Relaxed structures from a DFT study of an O vacancy near the interface of SiO2 on the polar faces of 4H-SiC (model 3)

They can include metastable forms and reference structures, such as a clean host or a free molecule. Learned potentials proposed many of the starting structures, and made any amorphous part.

A periodic cell (C91H8O61Si119, charge +1, net moment 1 μB), relaxed in HSE06:
279
Lattice="11.0972 0 0 -0.4268 11.089 0 -0.2774 0.1456 26.3739" pbc="T T T"
C 4.123 4.542 0.585
C 8.033 0.812 0.677
C 5.031 1.546 0.703
C 1.962 2.195 0.746
C 10.132 3.029 0.732
C 7.136 3.787 0.682
C 3.289 7.507 0.676
C 5.517 9.667 0.708
C 0.039 0.066 0.758
C 1.156 5.239 0.754
C 9.3 5.988 0.796
C 6.311 6.733 0.765
C 0.343 8.188 0.814
C 8.515 8.997 0.819
C 2.412 10.422 0.845
Si 3.713 2.764 1.239
Si 9.774 1.281 1.285
Si 6.74 2.046 1.321
Si 0.728 3.508 1.344
Si 8.856 4.261 1.331
Si 5.861 5.005 1.313
Si 2.855 5.746 1.302
Si 4.188 10.907 1.301
Si -0.105 6.471 1.387
Si 8.038 7.224 1.36
Si 5.044 7.972 1.354
Si 2.014 8.692 1.44
Si 10.23 9.461 1.425
Si 7.19 10.207 1.387
Si 1.625 0.563 1.631
C 9.736 1.286 3.202
C 6.732 2.034 3.201
C 3.729 2.778 3.158
C 0.754 3.507 3.23
C 8.86 4.247 3.217
C 5.862 4.993 3.193
C 2.892 5.739 3.189
C 8.022 7.227 3.236
C 5.021 7.954 3.223
C 7.175 10.176 3.249
C 4.173 10.9 3.204
C -0.091 6.468 3.26
C 2.045 8.677 3.294
C 10.182 9.436 3.293
C 1.621 0.552 3.416
Si 8.446 2.518 3.842
Si 5.444 3.266 3.824
Si 2.463 4.007 3.838
Si 7.584 5.484 3.843
Si 4.593 6.224 3.847
Si 6.309 0.31 3.857
Si 3.35 1.06 3.892
Si 0.316 1.802 3.913
Si 10.571 4.742 3.868
Si 1.613 6.949 3.89
Si 9.732 7.705 3.891
Si 6.737 8.445 3.867
Si 3.752 9.184 3.883
Si 8.887 10.664 3.885
Si 0.769 9.9 3.965
C 6.311 0.298 5.742
C 8.446 2.514 5.733
C 5.451 3.26 5.716
C 2.472 4.002 5.731
C 7.587 5.479 5.731
C 4.597 6.22 5.731
C 6.733 8.433 5.747
C 3.34 1.05 5.77
C 0.329 1.79 5.785
C 10.582 4.741 5.753
C 1.622 6.952 5.769
C 9.729 7.699 5.772
C 3.751 9.178 5.764
C 0.77 9.905 5.825
C 8.879 10.652 5.767
Si 1.621 0.557 6.41
Si 9.723 1.287 6.388
Si 6.734 2.026 6.353
Si 3.753 2.776 6.372
Si 0.767 3.514 6.387
Si 8.873 4.243 6.358
Si 5.877 4.985 6.352
Si 2.899 5.721 6.381
Si -0.087 6.466 6.392
Si 8.018 7.203 6.372
Si 5.026 7.939 6.378
Si 2.051 8.672 6.417
Si 10.152 9.418 6.42
Si 7.167 10.153 6.378
Si 4.183 10.899 6.389
C 6.733 2.016 8.23
C 3.747 2.768 8.247
C 8.882 4.242 8.232
C 5.876 4.981 8.231
C 8.024 7.2 8.247
C 1.619 0.552 8.296
C 9.729 1.277 8.256
C 0.775 3.508 8.268
C 2.898 5.718 8.262
C -0.079 6.471 8.273
C 5.023 7.93 8.258
C 2.049 8.672 8.296
C 10.157 9.418 8.301
C 7.169 10.138 8.257
C 4.177 10.889 8.263
Si 7.168 3.749 8.836
Si -0.094 0.055 8.932
Si 8.022 0.779 8.862
Si 5.017 1.532 8.873
Si 2.055 2.279 8.919
Si 10.159 2.999 8.872
Si 4.169 4.481 8.884
Si 1.193 5.232 8.904
Si 9.308 5.973 8.871
Si 6.32 6.706 8.867
Si 3.32 7.433 8.919
Si 0.342 8.193 8.941
Si 8.456 8.911 8.921
Si 5.458 9.653 8.886
Si 2.472 10.399 8.916
C 8.018 0.762 10.728
C 10.162 2.984 10.746
C 7.172 3.748 10.697
C 9.324 5.971 10.744
C 6.33 6.705 10.74
C 5.008 1.523 10.753
C 2.062 2.28 10.822
C 4.164 4.474 10.769
C 1.188 5.23 10.791
C 3.313 7.422 10.819
C 8.471 8.896 10.827
C 5.458 9.639 10.767
C 2.472 10.398 10.803
C -0.525 11.148 10.838
C 0.35 8.202 10.851
Si 6.736 2.013 11.278
Si 8.893 4.238 11.3
Si 5.884 4.979 11.31
Si 1.626 0.55 11.434
Si 9.681 1.286 11.422
Si 0.754 3.506 11.401
Si 2.889 5.683 11.447
Si -0.084 6.464 11.425
Si 8.037 7.147 11.424
Si 5.036 7.906 11.385
Si 7.171 10.131 11.38
Si 4.188 10.879 11.391
Si 3.777 2.767 11.467
Si 2.067 8.689 11.477
Si 10.166 9.43 11.509
C 6.731 1.989 13.085
C 8.92 4.246 13.121
C 5.862 4.985 13.132
C 1.633 0.576 13.315
C 9.628 1.295 13.344
C 0.725 3.505 13.279
C -0.068 6.469 13.318
C 8.045 7.095 13.342
C 5.045 7.866 13.258
C 7.161 10.102 13.25
C 4.211 10.866 13.275
C 3.815 2.767 13.447
C 2.877 5.651 13.377
C 2.102 8.706 13.406
C 10.177 9.453 13.469
Si 6.345 0.324 13.765
Si 0.262 1.78 13.825
Si 8.298 2.648 13.846
Si 6.763 8.342 13.817
Si 3.386 1.008 13.922
Si 5.666 3.292 13.884
Si 10.532 4.75 13.866
Si 7.552 5.258 13.868
Si 4.622 6.131 13.865
Si 1.643 6.956 13.92
Si 2.405 3.9 14.023
Si 9.734 7.67 13.983
Si 3.877 9.14 13.96
Si 8.799 10.655 13.987
Si 0.835 9.98 14.059
C 7.181 3.724 15.095
O 6.478 0.553 15.379
O 0.136 1.827 15.436
O 6.755 8.246 15.439
O 3.471 0.813 15.547
O 10.264 4.828 15.502
O 4.726 5.944 15.498
O 1.681 7.031 15.535
H 9.732 7.62 15.465
O 4.261 9.099 15.596
O 8.487 10.684 15.622
O 2.077 3.619 15.661
O 1.07 10.23 15.702
H 7.187 3.714 16.18
Si 7.139 11.097 16.439
Si 1.051 2.613 16.498
Si 5.61 8.726 16.471
Si 2.449 0.141 16.603
Si 10.553 4.827 17.09
Si 4.632 6.118 17.096
Si 1.723 6.843 17.111
O 1.751 1.426 17.328
O 6.338 9.938 17.258
O 7.917 1.173 17.483
O 0.017 3.364 17.485
O 5.358 7.511 17.499
O 0.642 5.778 17.551
O 3.127 6.267 17.614
O 5.27 4.833 17.825
O 1.328 8.201 17.855
O 2.733 10.515 17.867
O 9.341 5.4 18.007
Si 0.176 8.784 18.835
O 6.895 3.13 18.934
Si 7.535 1.649 18.952
Si 5.583 4.036 19.186
Si 9.596 6.142 19.443
O 10.452 7.525 19.484
Si 2.527 10.403 19.47
O 4.359 3.074 19.639
O 6.493 0.636 19.695
O 8.907 1.661 19.815
O 1.085 9.721 19.848
O 8.125 6.501 20
O 3.716 9.418 20
O 3.027 0.791 20.16
O 5.88 5.118 20.357
O 10.391 5.055 20.369
O 5.853 7.76 20.549
Si 3.794 2.073 20.783
Si 6.732 6.42 20.787
Si 4.748 8.813 21.073
Si 6.236 0.529 21.299
Si 8.974 1.678 21.418
O 4.996 1.483 21.693
O 5.519 10.082 21.735
O 2.88 2.976 21.776
Si 10.301 4.425 21.846
O 9.292 3.173 21.912
O 10.091 0.678 22.015
O 7.554 1.144 22.007
O 2.606 5.655 22.199
O 3.873 7.965 22.168
O 7.084 6.253 22.368
O 0.621 3.995 22.491
Si 2.208 4.12 22.66
O 9.675 5.572 22.776
Si 3.014 6.954 23.017
O 8.719 9.668 23.286
Si 8.269 5.965 23.419
Si 9.478 11.09 23.462
O 1.958 7.719 24.028
O -0.15 11.047 24.133
O 2.725 4.108 24.22
O 8.621 7.279 24.265
Si 8.045 8.747 24.427
O 9.005 0.885 24.47
O 7.86 4.868 24.511
O 3.85 6.46 24.51
O 6.434 8.625 24.546
O 5.332 4.338 24.596
O 7.023 2.436 24.682
O 5.964 11.109 24.686
O 3.961 9.157 24.755
Si 3.897 4.809 25.105
Si 7.573 1.025 25.202
Si 6.778 3.914 25.209
Si 5.411 9.699 25.242
Si 3.058 7.921 25.253
Si 0.819 0.384 25.581
O 1.394 1.944 25.726
O 8.539 9.415 25.804
O 1.732 10.51 25.811
H 4.766 1.659 25.979
H 9.888 3.196 26.008
H 0.821 5.382 26.03
H 6.058 6.896 26.043
H 9.059 6.151 26.081
H 0.069 8.351 26.092

A periodic cell (C91H8O61Si119), relaxed in HSE06:
279
Lattice="11.0972 0 0 -0.4268 11.089 0 -0.2774 0.1456 26.3739" pbc="T T T"
C 3.25 7.495 0.541
C 4.111 4.503 0.579
C 8.021 0.788 0.676
C 5.02 1.53 0.7
C 1.946 2.187 0.748
C 10.118 3.015 0.737
C 7.128 3.766 0.683
C 1.137 5.223 0.743
C 5.491 9.646 0.667
C 0.028 0.058 0.755
C 9.283 5.971 0.802
C 6.298 6.712 0.756
C 0.318 8.177 0.795
C 8.499 8.982 0.82
C 2.401 10.417 0.835
Si 3.704 2.759 1.228
Si 2.853 5.75 1.24
Si 9.76 1.266 1.282
Si 6.728 2.029 1.313
Si 0.715 3.5 1.342
Si 8.839 4.246 1.331
Si 5.836 4.984 1.297
Si 4.988 7.941 1.279
Si 4.176 10.888 1.281
Si -0.118 6.46 1.373
Si 8.014 7.207 1.353
Si 2.018 8.661 1.363
Si 10.216 9.45 1.413
Si 7.16 10.182 1.366
Si 1.616 0.549 1.626
C 9.721 1.278 3.204
C 6.719 2.024 3.2
C 3.714 2.767 3.158
C 0.738 3.502 3.232
C 8.846 4.239 3.221
C 5.848 4.983 3.188
C 2.876 5.736 3.161
C 8.005 7.218 3.234
C 4.995 7.944 3.184
C 7.155 10.164 3.238
C 4.16 10.891 3.195
C -0.106 6.462 3.254
C 2.032 8.668 3.253
C 10.168 9.429 3.287
C 1.607 0.547 3.414
Si 6.292 0.3 3.846
Si 8.431 2.511 3.838
Si 5.428 3.259 3.815
Si 2.452 4.007 3.821
Si 7.566 5.477 3.836
Si 4.573 6.219 3.822
Si 6.71 8.434 3.843
Si 3.338 1.053 3.882
Si 0.303 1.796 3.908
Si 10.557 4.739 3.862
Si 1.604 6.947 3.865
Si 9.717 7.698 3.88
Si 3.734 9.171 3.855
Si 0.761 9.888 3.943
Si 8.87 10.654 3.873
C 6.296 0.296 5.738
C 8.432 2.514 5.735
C 5.437 3.259 5.715
C 2.459 4.005 5.726
C 7.572 5.477 5.732
C 4.581 6.219 5.721
C 6.714 8.43 5.737
C 3.326 1.049 5.768
C 0.316 1.791 5.786
C 10.568 4.742 5.754
C 1.608 6.954 5.759
C 9.715 7.697 5.769
C 3.735 9.176 5.751
C 0.757 9.903 5.816
C 8.864 10.649 5.763
Si 6.719 2.025 6.347
Si 5.86 4.986 6.345
Si 1.608 0.556 6.402
Si 9.709 1.287 6.382
Si 3.737 2.778 6.365
Si 0.755 3.518 6.383
Si 8.86 4.246 6.355
Si 2.884 5.724 6.372
Si -0.098 6.468 6.386
Si 8.002 7.202 6.364
Si 5.008 7.938 6.367
Si 2.038 8.671 6.407
Si 10.14 9.417 6.411
Si 7.151 10.15 6.367
Si 4.167 10.896 6.38
C 6.719 2.021 8.229
C 3.732 2.775 8.247
C 8.872 4.251 8.236
C 5.86 4.987 8.232
C 8.013 7.205 8.247
C 1.605 0.557 8.297
C 9.716 1.282 8.257
C 0.762 3.517 8.273
C 2.882 5.727 8.263
C -0.089 6.478 8.277
C 5.008 7.935 8.256
C 2.035 8.677 8.297
C 10.145 9.422 8.301
C 7.155 10.142 8.254
C 4.161 10.894 8.261
Si 7.156 3.756 8.83
Si 10.989 0.061 8.929
Si 8.008 0.784 8.858
Si 5.002 1.539 8.868
Si 2.04 2.286 8.919
Si 10.147 3.006 8.872
Si 4.151 4.491 8.886
Si 1.181 5.243 8.913
Si 9.301 5.983 8.879
Si 6.307 6.715 8.863
Si 3.306 7.441 8.921
Si 0.33 8.198 8.946
Si 8.442 8.917 8.916
Si 5.443 9.66 8.881
Si 2.457 10.404 8.917
C 8.004 0.772 10.729
C 7.165 3.758 10.693
C 6.319 6.718 10.738
C -0.113 0.069 10.838
C 4.994 1.538 10.751
C 2.046 2.294 10.827
C 10.151 2.996 10.751
C 4.144 4.492 10.78
C 1.178 5.247 10.814
C 9.323 5.988 10.765
C 3.299 7.437 10.831
C 8.456 8.908 10.828
C 5.443 9.654 10.765
C 2.456 10.41 10.813
C 0.339 8.214 10.866
Si 6.723 2.024 11.274
Si 8.885 4.252 11.306
Si 5.876 4.988 11.294
Si 1.607 0.565 11.438
Si 9.668 1.297 11.423
Si 0.74 3.522 11.412
Si 8.025 7.161 11.43
Si 5.025 7.922 11.385
Si 7.155 10.142 11.38
Si 4.174 10.896 11.391
Si 3.762 2.781 11.469
Si 2.873 5.708 11.479
Si -0.081 6.484 11.471
Si 2.051 8.701 11.496
Si 10.149 9.441 11.509
C 6.72 2.003 13.082
C 8.917 4.264 13.129
C 5.862 4.992 13.106
C 1.607 0.6 13.321
C 9.613 1.31 13.349
C 0.712 3.532 13.293
C 5.033 7.888 13.257
C 7.144 10.116 13.254
C 4.198 10.892 13.276
C 2.871 5.688 13.443
C -0.05 6.501 13.398
C 8.032 7.112 13.353
C 2.087 8.735 13.435
C 3.8 2.785 13.452
C 10.156 9.468 13.463
Si 6.334 0.342 13.771
Si 0.24 1.81 13.84
Si 8.286 2.664 13.847
Si 6.747 8.357 13.831
Si 3.362 1.025 13.927
Si 5.655 3.308 13.876
Si 10.518 4.775 13.899
Si 7.54 5.27 13.866
Si 4.644 6.144 13.853
Si 2.396 3.922 14.036
Si 9.716 7.694 14.008
Si 3.865 9.17 13.961
Si 8.783 10.667 13.986
Si 1.667 7.014 14.067
Si 0.802 10.004 14.059
C 7.167 3.737 15.088
O 6.478 0.568 15.386
O 3.409 0.81 15.549
O 0.087 1.895 15.452
O 10.209 4.857 15.534
O 4.893 5.935 15.457
H 9.689 7.676 15.49
O 6.719 8.249 15.455
O 4.247 9.147 15.589
O 8.473 10.668 15.62
O 2.064 3.64 15.665
O 1.83 7.237 15.709
O 0.973 10.255 15.705
H 7.17 3.73 16.172
Si 7.132 11.091 16.446
Si 1.023 2.665 16.512
Si 5.566 8.735 16.479
Si 2.361 0.159 16.598
Si 10.547 4.92 17.115
Si 4.745 6.028 17.052
O 1.7 1.458 17.328
Si 1.927 6.764 17.266
O 6.315 9.939 17.263
O 7.957 1.158 17.481
O 0.041 3.466 17.513
O 3.214 5.826 17.459
O 0.618 5.922 17.486
O 5.225 7.52 17.488
O 5.556 4.851 17.777
O 2.612 10.476 17.83
O 9.405 5.526 18.097
O 1.959 7.755 18.555
Si 7.635 1.642 18.965
O 7.079 3.155 18.97
Si 5.782 4.089 19.18
Si 2.651 10.483 19.446
O 4.526 3.165 19.616
Si 9.747 6.205 19.558
O 6.555 0.672 19.695
O -0.355 7.496 19.73
O 9.012 1.6 19.816
O 3.991 9.633 19.811
O 3.119 0.912 20.036
Si 1.17 8.056 19.975
O 8.304 6.677 20.096
O 1.353 9.691 20.062
O 6.077 5.209 20.303
O 10.447 5.005 20.407
O 5.987 7.855 20.516
Si 3.878 2.172 20.733
Si 6.863 6.529 20.799
Si 4.844 8.905 20.978
Si 6.28 0.572 21.3
Si 9.042 1.646 21.423
O 5.036 1.527 21.666
O 2.942 3.07 21.689
O 5.588 10.13 21.751
O 9.363 3.131 21.93
Si 10.357 4.39 21.892
O 3.809 8.074 21.89
O 10.124 0.617 22.018
O 7.599 1.18 22.003
O 2.58 5.712 21.964
Si 2.376 7.329 22.101
O 7.143 6.317 22.383
O 0.68 3.986 22.511
Si 2.275 4.239 22.577
O 9.695 5.533 22.805
O 8.75 9.614 23.285
Si 8.295 5.959 23.447
Si 9.496 11.04 23.468
O 2.016 7.657 23.715
O 2.761 4.203 24.133
O -0.134 11.024 24.135
O 8.669 7.258 24.31
Si 8.058 8.718 24.438
O 9.016 0.822 24.474
O 7.833 4.867 24.515
O 6.453 8.606 24.537
O 5.318 4.199 24.603
O 3.962 9.123 24.637
O 7.103 2.416 24.678
O 4.037 6.424 24.71
O 5.961 11.091 24.669
Si 3.133 7.755 24.956
Si 3.927 4.846 25.077
Si 7.58 0.986 25.198
Si 6.773 3.878 25.206
Si 5.379 9.667 25.185
Si 0.815 0.402 25.578
O 1.353 1.973 25.722
O 8.538 9.406 25.809
O 1.739 10.563 25.802
H 4.756 1.655 25.976
H 9.873 3.185 26.014
H 0.793 5.358 26.02
H 6.046 6.857 26.036
H 9.038 6.132 26.088
H 0.032 8.333 26.072
